Simulation summary

formula	symmetry	method	bulk modulus [GPa]
Na2ThCl6	P-31m	PET-OMat-S+D3(BJ) (machine-learned potential)	12
Ga1 N2 Si1 V4	P6̄m2, No. 187	PET-OMat-S (machine-learned potential)	181